{"compound": "YHf4N4", "space_group": "I4/m", "method": "DFT-r2SCAN", "heat of formation [eV atom⁻¹]": -1.69}
{"compound": "eta-Hf3N2", "method": "DFT-r2SCAN", "lowest principal value of ρe-ph at 300 K from the r2SCAN functional [micro-ohm cm]": 20.54}
{"compound": "TiV5C6", "space_group": "C2/m", "method": "DFT-r2SCAN", "theoretical bandgap energy [eV]": 0.00}
{"compound": "BiLi", "space_group": "P4/mmm, no. 123", "method": "DFT (LDA)", "volume [A^3/atom]": 22.3}
{"compound": "Cu2ZnSiSeS3", "space_group": "Cm", "method": "r²SCAN+rVV10", "r2SCAN-BTE κl ∥ a at 300 K [W/(m·K)]": 7.76, "BTE-calculated b-direction phonon thermal conductivity κph at 300 K in r2SCAN [W/(m·K)]": 6.65, "κL along c at 300 K (r2SCAN-BTE) [W/(m·K)]": 7.05, "MFP below which phonons contribute 50% of κ_lat at 300 K (r²SCAN, BTE) [nm]": 168.1, "isotropic average of the lattice thermal conductivity tensor at 300 K without isotopic disorder (phonon Boltzmann equation, r2SCAN meta-GGA) [W/(m·K)]": 7.18, "four-phonon contribution to the total scattering rate of heat-carrying phonons at 300 K (BTE, r2SCAN) [%]": 12.9}
{"compound": "Cd2Na13", "space_group": "P-1, no. 2", "system": "(110) surface", "method": "r²SCAN+rVV10", "surface energy γ [J/m^2]": 0.33}
{"compound": "wurtz-kesterite ZnAg2SiS4", "method": "Boltzmann equation in r²SCAN", "r2SCAN BTE lattice thermal conductivity at 300 K, averaged over x, y and z [W/(m·K)]": 0.60, "lowest directional κL at 300 K (r2SCAN, phonon BTE) [W/(m·K)]": 0.58, "max/min LTC anisotropy at 300 K (DFT-r2SCAN + BTE)": 1.08, "mean relative phonon linewidth at 300 K (BTE, r2SCAN) [%]": 4.20, "proportion of κL due to wave-like phonon tunnelling at 300 K (Boltzmann equation, r2SCAN) [%]": 21.20}
{"compound": "Nb6Mo3Ru", "space_group": "P21/m", "method": "r²SCAN+rVV10, from the optical spectrum", "free-carrier plasma energy [eV]": 5.60}
{"compound": "Ni4CuS8", "space_group": "F-43m, no. 216", "system": "(100) surface", "method": "DFT-r2SCAN", "work function Φ [eV]": 5.64}
{"compound": "Mo2MgLa4O12", "space_group": "R-3, no. 148", "method": "r²SCAN+U", "heat of formation [eV atom⁻¹]": -3.14}
{"compound": "InMg2LiTe4", "space_group": "I-42m, no. 121", "method": "AMSET without the carriers' screening of phonons (r²SCAN's bands fitted to HSE06's, with spin-orbit coupling)", "relative contribution of polar optical phonons to hole scattering in the pure crystal at 600 K [%]": 92, "thermoelectric power factor (PF) anisotropy ratio, best/worst axis, with hole doping optimized for the best axis (AMSET, T = 600 K)": 1.0, "peak thermoelectric power factor (PF) for holes along the most favorable axis calculated with AMSET at 600 K [μW/(cm K²)]": 9.7, "AMSET electrical conductivity at 600 K for a hole concentration of 10¹⁹ cm⁻³ [S/cm]": 17, "hole mobility at p = 10¹⁹ cm⁻³ and 600 K (AMSET) [cm²/Vs]": 11}
{"compound": "InAgZr6", "space_group": "Pm-3, no. 200", "method": "DFT-r2SCAN", "lowest principal value of ρe-ph at 300 K from the r2SCAN functional [micro-ohm cm]": 49.96}
{"compound": "Al2GeSe", "space_group": "I-42d, no. 122", "method": "DFT-r2SCAN", "phonon frequency ω of the strongest Raman-active mode with ω > 50 cm⁻¹ [cm^-1]": 310, "absolute Raman efficiency of the dominant line at wavenumbers greater than 50 cm⁻¹ [10⁻⁹ per cm and steradian]": 4538.8, "total Raman scattering efficiency above 50 cm⁻¹ (excluding LO modes) [10⁻⁹ per cm and steradian]": 6688.1, "fraction of the total integrated Raman intensity in the strongest peak [%]": 68, "maximum zone-center phonon frequency without the nonanalytic correction [cm^-1]": 395}
{"compound": "sulvanite copper niobium sulfide", "space_group": "P-43m, no. 215", "method": "DFT-r2SCAN", "optical dielectric constant calculated with r2SCAN": 6.12}
{"compound": "TlCa3N", "space_group": "Pm-3m, no. 221", "method": "DFT-r2SCAN", "heat of formation [eV atom⁻¹]": -0.77}
{"compound": "FeSi-type SnRh", "method": "DFT-PBEsol", "magnetization M [μ_B/atom]": 0.00}
{"compound": "Zn2Cu4Y", "space_group": "I4/mmm, no. 139", "method": "DFT-r2SCAN", "heat of formation [eV atom⁻¹]": -0.23}
{"compound": "neodymium disulfide (NdS2)", "space_group": "P21/c, no. 14", "system": "(100) surface", "method": "r²SCAN+rVV10", "remark": "4f levels left out", "IP [eV]": 5.78}
{"compound": "Fe12Mn17", "space_group": "I-43m, no. 217", "method": "DFT-r2SCAN", "maximum on-site magnetic moment [μB]": 3.74, "magnetisation μ0M [T]": 0.18, "unsigned degree of spin polarisation at EF [%]": 5}
{"compound": "ThBaN2", "space_group": "P63/mmc, no. 194", "method": "DFT-r2SCAN", "compression modulus [GPa]": 114}
{"compound": "Na4NiO4", "space_group": "P-1", "method": "r²SCAN+U", "heat of formation [eV atom⁻¹]": -1.31}
{"compound": "Pb2SeI2", "space_group": "R-3m", "method": "HSE06+D3", "heat of formation [eV atom⁻¹]": -0.64}
{"compound": "Ag2HgGeTe4", "space_group": "I-4", "system": "gap: HSE06, wavelength: 633, pitch: 285, height: 316", "method": "an index that was given by hand", "remark": "with an index that was given by hand", "efficiency η of a metalens zone (λ = 633 nm) [%]": 10.6, "n_film(633 nm)": 3.35, "optical constant k of the film at 633 nm": 0.75}
{"compound": "Ca5Ge3", "space_group": "I4/mcm, no. 140", "method": "r²SCAN, with independent particles", "optical constant k of the film at 193 nm": 1.70, "n_film(193 nm)": 1.17}